Q: What does PBEsol give for cleavage along a (0001) plane doped with Sb at Co sites in Co in P6_3/mmc (Γ_Sb = 4.78 nm⁻² (1 per 4 primitive 2D cells), cell charge q = 0, cleaved between atomic planes spaced by 1.98 Å)?
A: The largest magnetic moment on any atom after rigid separation by 0.25 Å is 1.72 Bohr magnetons, the largest magnetic moment on any atom after rigid separation by 0.45 Å is 1.74 Bohr magnetons, the largest magnetic moment on any atom after rigid separation by 0.49 Å is 1.75 Bohr magnetons, the largest magnetic moment on any atom after rigid separation by 0.65 Å is 1.76 Bohr magnetons, the largest magnetic moment on any atom after rigid separation by 0.9 Å is 1.77 Bohr magnetons and the largest magnetic moment on any atom after rigid separation by 1.4 Å is 1.78 Bohr magnetons.